formula  system  theory  remark  result
reaction in which H2O2 keeps its own O–O bond while splitting the Ti–O bond of Ti(OSiH3)2(OH)–OSiH3 (a cluster model of titanium silicate) in water  3 further explicit waters, etchant at 1 mol/L, a path on which the metal first binds the new group  LC-ωPBE-D3(BJ)/SMD//B3LYP-D4  this method missed its lab check; includes the metal's uptake of water; the metal may hold too few waters; forms with a further bridge, which can be much lower, were left out  G_rel of intermediate 3 (bond intact, new non-H2O ligand on metal, zero at separated reactants, 25 °C) 11.2 kJ/mol; fourth-intermediate Gibbs energy measured from the separated reactants, with the bond whole and a new group other than water on the metal, 25 °C 4.6 kJ/mol; Gibbs energy of the fifth intermediate relative to the separated reactants (with the bond whole and a new group other than water on the metal, 25 °C) -0.1 kJ/mol; Gibbs free energy of the fifth transition state (Ti–O bond cleavage) relative to the separated reactants at 25 °C 15.2 kJ/mol; Gibbs free energy of the product complex relative to the separated reactants at 25 °C 10.4 kJ/mol
aqueous etch step in which OH⁻ breaks the Si-O bond of the Hf-silicate cluster SiF3-OHf(OH)3  3 further explicit waters, etchant at 1 mol/L, associative path  r2SCAN-D4/SMD//B3LYP-D4  this method missed its lab check; includes the metal's uptake of water; the metal may hold too few waters; forms with a further bridge, which can be much lower, were left out  Gibbs free energy of the third intermediate (adduct) relative to the separated reactants at 25 °C -89.5 kJ/mol; ΔG(isolated reactants → Si–O cleavage TS4) at 25 °C -56.7 kJ/mol; Gibbs free energy of the product complex relative to the separated reactants at 25 °C -85.5 kJ/mol
H3PO4-induced Al–O bond scission in Al(OH)2(H2O)-OSi(OH)3 (a cluster representing aluminum silicate) in water  3 further explicit waters, etchant at 1 mol/L, a path on which the metal first binds the new group  ωB97M-V/SMD//B3LYP-D4  this method missed its lab check; includes the metal's uptake of water; the metal may hold too few waters; forms with a further bridge, which can be much lower, were left out  G_rel of intermediate 3 (bond intact, new non-H2O ligand on metal, zero at separated reactants, 25 °C) -31.7 kJ/mol; Gibbs free energy of the product complex relative to the separated reactants at 25 °C -32.0 kJ/mol
Si-N cleavage reaction in silicon nitride wet etching by aqueous H2F3⁻ (model cluster Si(NH2)(OH)2-N(SiH3)2)  3 further explicit waters, etchant at 1 mol/L, associative path  ωB97M-V/C-PCM//B3LYP-D4  this method missed its lab check  Gibbs free energy of the third intermediate (adduct) relative to the separated reactants at 25 °C -19.1 kJ/mol; Gibbs free energy of the product complex relative to the separated reactants at 25 °C -62.0 kJ/mol
the aqueous cleavage of the Si-N bond of SiF3-NHSiF3 (a cluster model of silicon nitride) by H3PO4  3 further explicit waters, etchant at 1 mol/L, associative path  ωB97M-V/C-PCM//B3LYP-D4  this method missed its lab check  Gibbs free energy of the third intermediate (adduct) relative to the separated reactants at 25 °C -8.7 kJ/mol; free-energy change at 25 °C on going from the separated reactants to the fourth transition state (in which Si–N breaks and H is transferred) 7.7 kJ/mol; Gibbs free energy of the product complex relative to the separated reactants at 25 °C -10.7 kJ/mol
Si-O hydrolysis of SiF3-OZr(OH)3(aq) by H2O (Zr silicate cluster)  3 further explicit waters, in pure water, associative path  ωB97M-V/SMD//B3LYP-D4  this method missed its lab check; includes the metal's uptake of water; the metal may hold too few waters; forms with a further bridge, which can be much lower, were left out  Gibbs free energy of the third intermediate (adduct) relative to the separated reactants at 25 °C -30.5 kJ/mol; free energy ΔG of the fourth reaction intermediate referenced to infinitely separated reactants (adduct, 25 °C) -23.0 kJ/mol; Gibbs free energy of the fifth transition state (Si–O bond cleavage) relative to the separated reactants at 25 °C -6.3 kJ/mol; Gibbs free energy of the product complex relative to the separated reactants at 25 °C -44.7 kJ/mol
Si(NH2)2F-NHSiH3 + H3PO4 reaction in water (Si–N bond breaking, silicon nitride cluster model)  6 further explicit waters, etchant at 1 mol/L, associative path  r2SCAN-D4/SMD//B3LYP-D4  this method missed its lab check  Gibbs free energy of the third intermediate (adduct) relative to the separated reactants at 25 °C -48.1 kJ/mol; G(TS4) − G(separated reactants) for H transfer at 25 °C -57.0 kJ/mol; free energy ΔG of the fourth reaction intermediate referenced to infinitely separated reactants (adduct, 25 °C) -68.8 kJ/mol; free energy of intermediate 5 (adduct) at 25 °C with respect to the separated reactants -96.6 kJ/mol; Gibbs free energy of TS6 (Si-N bond cleavage) relative to the separated reactants at 25 °C -66.9 kJ/mol; Gibbs free energy of the product complex relative to the separated reactants at 25 °C -91.3 kJ/mol
reaction in which the F⁻ anion splits the Si–O bond of SiF3–OSn(OH)3 (a cluster model of tin silicate) in water  3 further explicit waters, etchant at 1 mol/L, associative path  r2SCAN-D4/SMD//B3LYP-D4  this method missed its lab check; includes the metal's uptake of water; the metal may hold too few waters; forms with a further bridge, which can be much lower, were left out  Gibbs free energy of the third intermediate (adduct) relative to the separated reactants at 25 °C -82.7 kJ/mol; free energy ΔG of the fourth reaction intermediate referenced to infinitely separated reactants (adduct, 25 °C) -80.1 kJ/mol; Gibbs free energy of the fifth transition state (Si–O bond cleavage) relative to the separated reactants at 25 °C -50.7 kJ/mol; Gibbs free energy of the product complex relative to the separated reactants at 25 °C -63.5 kJ/mol